Calculated properties

| crystal | symmetry | system | theory | net spin magnetic moment per cell [μ_B] | largest local magnetic moment (spin contribution) [μ_B] |
|---|---|---|---|---|---|
| rhombohedral AlGa<sub>2</sub>InO<sub>6</sub> | R3 | neutral missing Al atom, 40-atom supercell | DFT (PBEsol) | 3 | 0.297 |